* CsAgPb₃ (#119): DFT (LDA) net magnetic moment 0.00 μB per atom